We ran r2SCAN+rVV10 and r2SCAN on CaAs₂S₄ (P1, #1) and found that its piezoelectric stress coefficient e_33 maximized over crystal orientation is 0.85 C m⁻², its maximum longitudinal piezoelectric coefficient d_33* is 23.0 pC/N, its maximum shear piezoelectric charge constant is 53.8 pC/N, its magnitude of the piezoelectric charge constant under hydrostatic pressure is 17.7 pC/N, its highest longitudinal piezoelectric coefficient g is 134 mV m/N and its maximum piezoelectric coupling k² for the thickness mode is 7.8 %. We ran r2SCAN meta-GGA on As₂Te₂O₉ (Cc, #9) and found that its piezoelectric stress coefficient e_33 maximized over crystal orientation is 0.39 C m⁻², its maximum longitudinal piezoelectric coefficient d_33* is 9.8 pC/N, its maximum shear piezoelectric charge constant is 14.2 pC/N, its magnitude of the piezoelectric charge constant under hydrostatic pressure is 4.6 pC/N, its highest longitudinal piezoelectric coefficient g is 68.5 mV m/N and its maximum piezoelectric coupling k² for the thickness mode is 1.8 %. When TiTaO₄ (I4₁md, #109) is calculated with PBEsol+U, the piezoelectric stress coefficient e_33 maximized over crystal orientation is 0.36 C m⁻², the maximum longitudinal piezoelectric coefficient d_33* is 1.5 pC/N, the maximum shear piezoelectric charge constant is 3.3 pC/N, the magnitude of the piezoelectric charge constant under hydrostatic pressure is 0.6 pC/N, the highest longitudinal piezoelectric coefficient g is 5.8 mV m/N and the maximum piezoelectric coupling k² for the thickness mode is 0.2 %. We ran r2SCAN meta-GGA on GeSi3O8 (P3221) and found that its piezoelectric stress coefficient e_33 maximized over crystal orientation is 0.20 C m⁻², its maximum longitudinal piezoelectric coefficient d_33* is 3.1 pC/N, its maximum shear piezoelectric charge constant is 6.2 pC/N, its magnitude of the piezoelectric charge constant under hydrostatic pressure is 0.0 pC/N, its highest longitudinal piezoelectric coefficient g is 71.6 mV m/N and its maximum piezoelectric coupling k² for the thickness mode is 1.2 %. When ordered Mg₀.₇₅Zn₀.₂₅Te (P4̄3m, #215) is calculated with r2SCAN+rVV10 and r2SCAN, the piezoelectric stress coefficient e_33 maximized over crystal orientation is 0.12 C m⁻², the maximum longitudinal piezoelectric coefficient d_33* is 2.9 pC/N, the maximum shear piezoelectric charge constant is 4.9 pC/N, the magnitude of the piezoelectric charge constant under hydrostatic pressure is 0.0 pC/N, the highest longitudinal piezoelectric coefficient g is 40.1 mV m/N and the maximum piezoelectric coupling k² for the thickness mode is 0.3 %. We ran r2SCAN meta-GGA on Aurivillius Bi₂NbO₅F (Pca2₁, #29) and found that its piezoelectric stress coefficient e_33 maximized over crystal orientation is 8.48 C m⁻², its maximum longitudinal piezoelectric coefficient d_33* is 75.3 pC/N, its maximum shear piezoelectric charge constant is 147 pC/N, its magnitude of the piezoelectric charge constant under hydrostatic pressure is 65.8 pC/N, its highest longitudinal piezoelectric coefficient g is 43.9 mV m/N and its maximum piezoelectric coupling k² for the thickness mode is 34.7 %. We ran r2SCAN meta-GGA on Pb4Zr3TiO12 (Cm) and found that its piezoelectric stress coefficient e_33 maximized over crystal orientation is 5.08 C m⁻², its maximum longitudinal piezoelectric coefficient d_33* is 75.3 pC/N, its maximum shear piezoelectric charge constant is 170 pC/N, its magnitude of the piezoelectric charge constant under hydrostatic pressure is 13.5 pC/N, its highest longitudinal piezoelectric coefficient g is 97.1 mV m/N and its maximum piezoelectric coupling k² for the thickness mode is 27.0 %. When Ba2Nb2O7 (Cmc21) is calculated with r2SCAN meta-GGA, the piezoelectric stress coefficient e_33 maximized over crystal orientation is 5.33 C m⁻², the maximum longitudinal piezoelectric coefficient d_33* is 69.4 pC/N, the maximum shear piezoelectric charge constant is 72.9 pC/N, the magnitude of the piezoelectric charge constant under hydrostatic pressure is 59.7 pC/N, the highest longitudinal piezoelectric coefficient g is 132 mV m/N and the maximum piezoelectric coupling k² for the thickness mode is 38.4 %.